Computed values

| crystal | symmetry | system | method | remark | result |
|---|---|---|---|---|---|
| FeCoPt2 | Pmmm, #47 | - | EAM (force field) | - | lowest zone-center optical phonon frequency (negative if imaginary) 70.32 1/cm |
| Pt3Se4 | I41/amd, #141 | Ni substituting for Pt (6-fold site), substituted fraction x = 1/12 | r²SCAN | - | DOS within ~0.4 eV of E_F 0.351 states/eV per atom |
| Al6Ge5 | R-3c, #167 | Si substituting for Al, substituted fraction x = 1/24 | PET-MAD-S 1.6 (machine-learned potential) | - | substitutional energy 0.74 eV |
| rhombohedral Bi | R-3m, #166 | substitutional Pb impurity, substituted fraction x = 1/32 | PBEsol+SOC | doubtful: it includes the strain energy of another functional's geometry | substitutional energy 0.38 eV |
| L12 CrPt3 | Pm-3m, #221 | Hf substituting for Pt, substituted fraction x = 1/24 | r²SCAN | - | lattice constant a 3.913 angstrom; doped-site bond distance d_avg, averaged over the 12 nearest neighbours 2.779 angstrom; change in average atomic volume 1.507 % |
| Rb2ZnGe | Cmcm, #63 | neutral native Rb interstitial, 32-atom cell, chemical potentials of the pure elements | WC | doubtful: it includes the strain energy of another functional's geometry | defect formation enthalpy ΔH_f 1.49 eV |
| Cu2Cr3SbSe8 | R-3m, #166 | neutral H in an interstitial position, 28-atom simulation cell | PBEsol | - | greatest distance moved by any host atom 0.254 angstrom |
| 2H-CuAlO2 | P63/mmc | P substituting for Cu, 1 in 8 | r²SCAN | - | lattice constant a 2.830 angstrom; lattice parameter c 11.41 angstrom; doped-site bond distance d_avg, averaged over the 2 nearest neighbours 1.932 angstrom; change in average atomic volume -0.083 % |
| W3As5Br | C2/m, #12 | near pair | r2SCAN+rVV10 | doubtful: it includes the strain energy of another functional's geometry | defect pairing energy (negative when pairing is favourable) -1.541 eV |
| WAl5 | P6322, #182 | Bi substituting for Al (site 3 of 3), substituted fraction x = 1/30 | PET-OMat-S (machine-learned potential) | - | substitutional energy 2.92 eV |
| CaY2Pd (110) | P4/mmm, #123 | t_film = 10.0 Å | HSE06 | - | calculated bandgap 0.00 eV |
| LaB2C | R-3m, #166 | Sc substituting for La (3-fold site), substituted fraction x = 1/6 | PBEsol | - | DOS within ~0.4 eV of E_F 0.284 states/eV per atom |
| BiSb3S3Te3 | Pm, #6 | - | HSE06+D3 | - | lattice constant a 7.290 angstrom; unit-cell parameter b 4.108 angstrom; lattice parameter c 10.38 angstrom; mass density 5.781 g cm⁻³; average nearest-neighbor distance 2.681 angstrom; interaxial angle β in the conventional cell 103.2 ° |
| InGa2Al2P5 | Cm | neutral P vacancy (next to 1 Al, 1 Ga and 2 In), 30-atom cell, from the pure elements | MACE-MPA-0 (machine-learned potential) | - | defect formation enthalpy ΔH_f 2.02 eV |
| Al7P2As5 | I-4m2 | neutral Al-on-As antisite (site 2 of 3), 70-atom cell | PBEsol+SOC | - | total spin moment per cell 2 μ_B; largest local spin magnetic moment μ_spin 0.157 μ_B; magnitude of the largest atomic orbital magnetic moment 0.001 μ_B |
| RbCaCl3 (100) | P4/mbm, #127 | t_film = 11.0 Å | PET-OMat-S (machine-learned potential) | - | E_surf 0.23 J/m2 |
| MoPdRh7 | Imm2, #44 | - | r2SCAN-L | - | DOS within ~0.4 eV of E_F 1.024 states/eV per atom |
| Sc2Zr3N4 | P-3m1, #164 | - | MACE-MPA-0 (machine-learned potential) | - | formation energy from the elements -1.67 eV/atom |
| TaV3O10 | P-4m2 | - | r2SCAN+D3(BJ) | - | lattice constant a 6.600 angstrom |
| Ra2CaWO6 | Fm-3m, #225 | - | PBEsol | - | static dielectric constant ε_0 27.4 |
| Y3IrPd2Al3 | P31m, #157 | neutral Y-on-Al antisite, 27-atom cell, chemical potentials of the pure elements | rev-vdW-DF2 | doubtful: it includes the strain energy of another functional's geometry | defect formation enthalpy ΔH_f 1.13 eV |
| Nb2CN | P63/mmc, #194 | B substituting for C, substituted fraction x = 1/8 | PBEsol | - | DOS within ~0.4 eV of E_F 0.378 states/eV per atom |
| YZr5N6 (010) | C2/m, #12 | t_film = 9.7 Å | r²SCAN | - | average nearest-neighbor distance 2.219 angstrom; distance between the top and bottom atomic planes of the slab 8.065 angstrom; shortest interatomic distance d_min 2.139 angstrom |
| ordered Zr0.75Ti0.25N | P-1, #2 | neutral Zr vacancy (site 2 of 2), 32-atom cell, chemical potentials of the pure elements | PET-MAD-S 1.6 (machine-learned potential) | - | defect formation enthalpy ΔH_f 2.63 eV |